When Cd2S3Zn [P3m1] is calculated with PBEsol (remark: without LO-TO splitting), the highest phonon wavenumber at q = 0 (without LO–TO splitting) is 326 cm⁻¹.
When ordered Mg0.5Zn0.5O [P3m1] (biaxial ε_∥ = +1%, (0001) plane) is calculated with PBEsol+D3 (remark: without LO-TO splitting), the highest phonon wavenumber at q = 0 (without LO–TO splitting) is 561 cm⁻¹.
When CuInCl4 [P2/m] is calculated with PET-OMAD-S+D3(BJ) (machine-learned potential) (remark: without LO-TO splitting), the highest phonon wavenumber at q = 0 (without LO–TO splitting) is 291 cm⁻¹.
We ran PBE+D3(BJ) on ordered Sb2S1.5Te1.5 [P2/m] (remark: without LO-TO splitting) and found that its highest phonon wavenumber at q = 0 (without LO–TO splitting) is 240 cm⁻¹.
When tetragonal ZrOS [P4/nmm] (+3% uniaxial strain along [110], other dimensions held) is calculated with PBEsol (remark: without LO-TO splitting), the highest phonon wavenumber at q = 0 (without LO–TO splitting) is 563 cm⁻¹.
We ran rVV10 on β-anhydrous magnesium chloride [P-3m1] (biaxial ε_∥ = +0.5%, (0001) plane) (remark: without LO-TO splitting) and found that its highest phonon wavenumber at q = 0 (without LO–TO splitting) is 328 cm⁻¹.
When Hg2SSe [P3m1] (+2.4% biaxial strain in the (0001) plane) is calculated with PBEsol (remark: without LO-TO splitting), the highest phonon wavenumber at q = 0 (without LO–TO splitting) is 235 cm⁻¹.
When NaNbS2 [P63/mmc] is calculated with PET-MAD-S 1.6 (machine-learned potential) (remark: without LO-TO splitting), the highest phonon wavenumber at q = 0 (without LO–TO splitting) is 406 cm⁻¹.
When InAlPSb [P3m1] is calculated with PET-OMat-S (machine-learned potential) (remark: without LO-TO splitting), the highest phonon wavenumber at q = 0 (without LO–TO splitting) is 324 cm⁻¹.
When tungsten(VI) sulfide [Pm-3m] (biaxial ε_∥ = +3%, (001) plane) is calculated with r²SCAN (remark: without LO-TO splitting), the highest phonon wavenumber at q = 0 (without LO–TO splitting) is 359 cm⁻¹.
We ran r²SCAN on Rb5CuSe3 [P-62m] (+3% biaxial strain in the (11-20) plane, other dimensions held) (remark: without LO-TO splitting) and found that its highest phonon wavenumber at q = 0 (without LO–TO splitting) is 170 cm⁻¹.
We ran MACE-MPA-0+D3(BJ) (machine-learned potential) on KO6ScZr2 [Amm2] (remark: without LO-TO splitting) and found that its highest phonon wavenumber at q = 0 (without LO–TO splitting) is 789 cm⁻¹.